With DFT (PBE), we obtain for substitutional Cl on the O site (Cl_O) (next to 2 Ti) in Ba1 O3 Ti1 [No. 38] (Cl doping level: 8.33%) a net spin moment of the cell of 1 μB and a largest spin moment on one atom of 0.285 μB.
With DFT (PBE), we obtain for Br substituting for Se in a sheet of Sb2SeTe2 (under +0.75% of biaxial strain in its plane, 25% Br) (remark: doubtful: the moment doesn't fit the electron count, so bands are partly filled on this k-mesh) a net spin moment of the cell of 0.644 μB and a largest spin moment on one atom of 0.101 μB.
Calculations on a neutral As-site vacancy (V_As) in ordered AlAs0.5Sb0.5 [No. 160] (cell size N_atoms = 28) with PBE+D3 (remark: doubtful: the moment doesn't fit the electron count, so bands are partly filled on this k-mesh) yield a net spin moment of the cell of 0.606 μB and a largest spin moment on one atom of 0.140 μB.
With DFT (PBEsol), we obtain for a neutral Se-site vacancy (V_Se) in a sheet of Ge1 S1 Se1 (36-atom simulation cell, biaxially strained in-plane by -1%) (remark: doubtful) a net spin moment of the cell of 0.435 μB and a largest spin moment on one atom of 0.012 μB.
With DFT (PBEsol), we obtain for Ni substituting for Co in Heusler FeCo2In [Fm-3m] (1 in 16) a net spin moment of the cell of 41.11 μB and a largest spin moment on one atom of 2.822 μB.
With MS2, we obtain for substitutional Sb on the S site (Sb_S) (next to 1 Mg and 3 Zn) in Cd1 Mg2 S4 Zn1 [No. 160] (1 of 16 replaced) (remark: doubtful: the moment doesn't fit the electron count, so bands are partly filled on this k-mesh) a net spin moment of the cell of 0.768 μB and a largest spin moment on one atom of 0.191 μB.
Calculations on a neutral Mo antisite on the S site (Mo_S) in a sheet of Mo1 S2 (cell size N_atoms = 36) with DFT (PBE) yield a net spin moment of the cell of 2 μB and a largest spin moment on one atom of 1.736 μB.
With DFT-LDA, we obtain for substitutional F on the O site (F_O) in Na2SO4-V (1 of 16 replaced) a net spin moment of the cell of 1 μB and a largest spin moment on one atom of 0.386 μB.
Calculations on substitutional Sb on the Zr site (Sb_Zr) in Ge1 O8 Si1 Zr2 [No. 115] (1 of 4 replaced) with r2SCAN meta-GGA yield a net spin moment of the cell of 1 μB and a largest spin moment on one atom of 0.229 μB.
Calculations on N substituting for S (next to 2 Cd and 2 Zn) in Cd2ZnSeSTe [Pmm2] (1 in 4) with DFT (PBEsol) (remark: doubtful) yield a net spin moment of the cell of 0.000 μB and a largest spin moment on one atom of 0.000 μB.
With HSE06 hybrid DFT, we obtain for substitutional I on the Te site (I_Te) in NiAs-type CrTe [No. 194] (I doping level: 16.7%) a net spin moment of the cell of 25 μB and a largest spin moment on one atom of 3.951 μB.
Calculations on a neutral As-site vacancy (V_As) (site 2 of 2) in As2 Ga3 P1 [No. 156] (in-plane biaxial strain of +0.5%, (0001) orientation (pseudocubic {111}), 24-atom simulation cell) with DFT (PBEsol) (remark: doubtful) yield a net spin moment of the cell of 0.325 μB and a largest spin moment on one atom of 0.046 μB.
With DFT (PBEsol), we obtain for substitutional N on the O site (N_O) (site 1 of 6) in Al2 Mg3 O6 [No. 160] (N doping level: 16.7%) a net spin moment of the cell of 1 μB and a largest spin moment on one atom of 0.645 μB.
With DFT (PBE), we obtain for a neutral Cl-site vacancy (V_Cl) (site 1 of 2) in Cl2 Cs1 O6 Rb1 [No. 160] (cell size N_atoms = 30) a net spin moment of the cell of 1.002 μB and a largest spin moment on one atom of 0.334 μB.
Calculations on substitutional Cu on the Be site (Cu_Be) in Be1 I2 [No. 15] (1 of 10 replaced) with optB88-vdW yield a net spin moment of the cell of 0.969 μB and a largest spin moment on one atom of 0.250 μB.
With DFT (PBEsol), we obtain for substitutional Sb on the Zn site (Sb_Zn) (next to 1 Se and 3 Te) in ordered ZnSe0.5Te0.5 [No. 160] (1 of 14 replaced) a net spin moment of the cell of 0.926 μB and a largest spin moment on one atom of 0.162 μB.
With DFT (PBEsol), we obtain for substitutional Ga on the Si site (Ga_Si) in ordered Sn1.5Si1.5N4 [No. 174] (1 of 6 replaced) (remark: doubtful: the moment doesn't fit the electron count, so bands are partly filled on this k-mesh) a net spin moment of the cell of 0.891 μB and a largest spin moment on one atom of 0.146 μB.
Calculations on substitutional Pt on the Co site (Pt_Co) in Au1 Co1 Hf2 Sn2 [No. 160] (1 of 4 replaced) with DFT (PBEsol) (remark: doubtful: the cells may be in different spin or electronic states, so their differences needn't come from the stated change) yield a net spin moment of the cell of 0.228 μB and a largest spin moment on one atom of 0.047 μB.
With r2SCAN meta-GGA, we obtain for the neutral W self-interstitial (W_i) in ordered W0.25Mo0.75S2 [No. 187] (cell size N_atoms = 48) (remark: doubtful: the moment doesn't fit the electron count, so bands are partly filled on this k-mesh) a net spin moment of the cell of 1.5 μB and a largest spin moment on one atom of 1.173 μB.
Calculations on substitutional N on the O site (N_O) (next to 1 Cd, 1 Mg and 2 Zn) in Cd1 Mg1 O3 Zn1 [No. 36] (N doping level: 16.7%) with DFT (PBE) yield a net spin moment of the cell of 1 μB.
Calculations on substitutional Al on the Si site (Al_Si) (site 2 of 2) in ordered Ge0.25Si0.75O2 [No. 5] (1 of 6 replaced) with DFT (PBEsol) yield a net spin moment of the cell of 0.999 μB and a largest spin moment on one atom of 0.139 μB.
Calculations on a neutral Pb antisite on the Te site (Pb_Te) in Cd1 Pb1 Se1 Te1 [No. 160] (cell size N_atoms = 28) with r2SCAN meta-GGA (remark: doubtful: the moment doesn't fit the electron count, so bands are partly filled on this k-mesh) yield a net spin moment of the cell of 0.822 μB and a largest spin moment on one atom of 0.147 μB.
Calculations on Sb substituting for Sn (site 1 of 2) in Zr2Sn2S7Se [P3m1] (25% Sb) with DFT (PBE) (remark: doubtful) yield a net spin moment of the cell of 0.225 μB and a largest spin moment on one atom of 0.055 μB.
With r2SCAN meta-GGA, we obtain for substitutional Ge on the Bi site (Ge_Bi) in Bi1 O5 P1 [No. 9] (1 of 6 replaced) a net spin moment of the cell of 1 μB and a largest spin moment on one atom of 0.124 μB.
With DFT (PBE), we obtain for substitutional N on the C site (N_C) in C1 Li1 [No. 71] (-1.5% (100) epitaxial strain, dopant fraction 1/16) (remark: doubtful) a net spin moment of the cell of 0.185 μB and a largest spin moment on one atom of 0.020 μB.
With DFT (PBEsol), we obtain for a neutral Sn-site vacancy (V_Sn) (site 2 of 2) in Ge2 Hf1 O16 Si1 Sn4 [No. 69] (cell size N_atoms = 24) a net spin moment of the cell of 3.994 μB and a largest spin moment on one atom of 0.475 μB.
Calculations on the neutral N self-interstitial (N_i) in In2 La1 N3 [No. 164] (cell size N_atoms = 24) with HSEsol (remark: doubtful) yield a net spin moment of the cell of 0.500 μB and a largest spin moment on one atom of 0.103 μB.
With DFT (PBE), we obtain for substitutional C on the N site (C_N) (4-fold site) in Mg1 N2 Si1 [No. 156] (1 of 18 replaced) a net spin moment of the cell of 1 μB and a largest spin moment on one atom of 0.316 μB.
With DFT (PBEsol), we obtain for a neutral O-site vacancy (V_O) (site 1 of 2) in paramelaconite (Cu4O3) (cell size N_atoms = 28) (remark: doubtful) a net spin moment of the cell of 1.667 μB.
Calculations on a neutral Bi-site vacancy (V_Bi) in Bi1 O4 Sb1 [No. 65] (cell size N_atoms = 24) with DFT (PBEsol) (remark: doubtful: the moment doesn't fit the electron count, so bands are partly filled on this k-mesh) yield a net spin moment of the cell of 0.509 μB and a largest spin moment on one atom of 0.054 μB.
Calculations on a neutral Al antisite on the Si site (Al_Si) (site 1 of 2) in kyanite (Al2SiO5) (cell size N_atoms = 32) with DFT-LDA (remark: doubtful: the moment doesn't fit the electron count, so bands are partly filled on this k-mesh) yield a net spin moment of the cell of 0.898 μB and a largest spin moment on one atom of 0.207 μB.
Calculations on the neutral Co self-interstitial (Co_i) in Co1 Hf1 Si1 [No. 44] (24-atom supercell, -0.75% in-plane biaxial strain, (110)-oriented in the ordered crystal's frame) with vdW-DF-C09 yield a net spin moment of the cell of 0.003 μB and a largest spin moment on one atom of 0.002 μB.